DFT results

Formula & System & Method & Remark & Result \\
\hline
a parallel bilayer of MoS2 in AbA BcB stacking & sites lettered from the bottom, anions in capitals, doped by two symmetric gates, carriers at 300 K, atoms held fixed & LDA & not checked against measurements & share of the carriers on layer 1 from the bottom with 3×10¹³ holes per cm² 0.47; share of the carriers on layer 2 from the bottom with 3×10¹³ holes per cm² 0.53; share of the carriers on layer 1 from the bottom with 1×10¹³ holes per cm² 0.47; share of the carriers on layer 2 from the bottom with 1×10¹³ holes per cm² 0.53; share of the carriers on layer 1 from the bottom with 0.3×10¹³ holes per cm² 0.46; share of the carriers on layer 2 from the bottom with 0.3×10¹³ holes per cm² 0.54 \\
a 4-layer stack of InSe in AbbA BccB AbbA BccB stacking & sites lettered from the bottom, anions in capitals, doped by two symmetric gates, carriers at 300 K, atoms held fixed & LDA & not checked against measurements & share of the carriers on layer 1 from the bottom with 3×10¹³ holes per cm² 0.18; share of the carriers on layer 2 from the bottom with 3×10¹³ holes per cm² 0.31; share of the carriers on layer 3 from the bottom with 3×10¹³ holes per cm² 0.32; share of the carriers on layer 4 from the bottom with 3×10¹³ holes per cm² 0.19; share of the carriers on layer 1 from the bottom with 1×10¹³ holes per cm² 0.16; share of the carriers on layer 2 from the bottom with 1×10¹³ holes per cm² 0.33 \\
180°-twisted SnSe2 bilayer with AbC AcB stacking & sites lettered from the bottom, anions in capitals, doped by two symmetric gates, carriers at 300 K, atoms held fixed & rev-vdW-DF2 with spin-orbit coupling & not checked against measurements & share of the carriers on layer 1 from the bottom with 3×10¹³ holes per cm² 0.56; share of the carriers on layer 2 from the bottom with 3×10¹³ holes per cm² 0.44; share of the carriers on layer 1 from the bottom with 1×10¹³ holes per cm² 0.59; share of the carriers on layer 2 from the bottom with 1×10¹³ holes per cm² 0.41; share of the carriers on layer 1 from the bottom with 0.3×10¹³ holes per cm² 0.61; share of the carriers on layer 2 from the bottom with 0.3×10¹³ holes per cm² 0.39 \\
3 ML film of WSe2 with layer sequence (AbA)(BcB)(CaC) & sites lettered from the bottom, anions in capitals, doped by two symmetric gates, carriers at 300 K, atoms held fixed & rev-vdW-DF2 & not checked against measurements & share of the carriers on layer 1 from the bottom with 3×10¹³ holes per cm² 0.19; share of the carriers on layer 2 from the bottom with 3×10¹³ holes per cm² 0.48; share of the carriers on layer 3 from the bottom with 3×10¹³ holes per cm² 0.33; share of the carriers on layer 1 from the bottom with 1×10¹³ holes per cm² 0.16; share of the carriers on layer 2 from the bottom with 1×10¹³ holes per cm² 0.55; share of the carriers on layer 3 from the bottom with 1×10¹³ holes per cm² 0.29 \\
3-layer stack of H-MoTe2 in AbA BcB AbA stacking & sites lettered from the bottom, anions in capitals, doped by two symmetric gates, carriers at 300 K, atoms held fixed & LDA & not checked against measurements & share of the carriers on layer 1 from the bottom with 3×10¹³ holes per cm² 0.25; share of the carriers on layer 2 from the bottom with 3×10¹³ holes per cm² 0.51; share of the carriers on layer 3 from the bottom with 3×10¹³ holes per cm² 0.25; share of the carriers on layer 1 from the bottom with 1×10¹³ holes per cm² 0.23; share of the carriers on layer 2 from the bottom with 1×10¹³ holes per cm² 0.55; share of the carriers on layer 3 from the bottom with 1×10¹³ holes per cm² 0.23 \\
AbA-BcB-AbA-stacked 3-layer WS2 & sites lettered from the bottom, anions in capitals, doped by two symmetric gates, carriers at 300 K, atoms held fixed & rev-vdW-DF2 with spin-orbit coupling & not checked against measurements & share of the carriers on layer 1 from the bottom with 3×10¹³ holes per cm² 0.23; share of the carriers on layer 2 from the bottom with 3×10¹³ holes per cm² 0.54; share of the carriers on layer 3 from the bottom with 3×10¹³ holes per cm² 0.23; share of the carriers on layer 1 from the bottom with 1×10¹³ holes per cm² 0.21; share of the carriers on layer 2 from the bottom with 1×10¹³ holes per cm² 0.59; share of the carriers on layer 3 from the bottom with 1×10¹³ holes per cm² 0.21 \\
a parallel bilayer of WSi2N4 in AbBcBbA BcCaCcB stacking & sites lettered from the bottom, anions in capitals, doped by two symmetric gates, carriers at 300 K, atoms held fixed & r2SCAN+rVV10 & not checked against measurements & share of the carriers on layer 1 from the bottom with 3×10¹³ holes per cm² 0.59; share of the carriers on layer 2 from the bottom with 3×10¹³ holes per cm² 0.41; share of the carriers on layer 1 from the bottom with 1×10¹³ holes per cm² 0.72; share of the carriers on layer 2 from the bottom with 1×10¹³ holes per cm² 0.28; share of the carriers on layer 1 from the bottom with 0.3×10¹³ holes per cm² 0.86; share of the carriers on layer 2 from the bottom with 0.3×10¹³ holes per cm² 0.14 \\